First-principles data

Q: What does PBE+D3(BJ) give for Ga₂TeSe (P-3m1, No. 164)?
A: The relative energy vs. the P-6m2 ordering with 30% heteroatomic pairs is -0.115 meV/atom.